DFT results

Within r2SCAN, an In atom (bonded to 6 O; 3.48 Å from the defect) at an O vacancy holding one H (charge -1; as H on metal; the missing O was bonded to 2 In and 1 Zn; nearest metals Zn at 1.4 Å, Ga at 1.5 Å, In at 2.4 Å, Zn at 2.9 Å and Zn at 3.5 Å) in a-InGaZnO₄ cooled at a rate of 3 × 10¹² K/s (remark: such values missed their lab check, which had only other elements; a learned potential made the glass; metals trap two of the electrons, and in HSE06 such forms are almost never as stable as charge +1) is found to have a ¹¹⁵In quadrupole coupling C_Q (eQV_zz/h) of -127 MHz and a quadrupole asymmetry parameter η of 0.52.